| Compound | Space group | Case | Theory | Electron affinity [eV] |
|---|---|---|---|---|
| In2Ga4As3Sb3 | P31m | (10-10) surface, 19.1 Å slab | HISS+SOC | 3.96 |
| Sr2CaP4 | Fdd2 | (010) surface, 12.8 Å slab | DFT-PBEsol | 2.41 |
| Ca3STe2 | P-3m1 | (11-20) surface, 6.4 Å slab | DFT-r2SCAN | 2.68 |
| 16H polytype of CdI2 | P63mc | sheet, 2 layers | r2SCAN+rVV10 | 3.82 |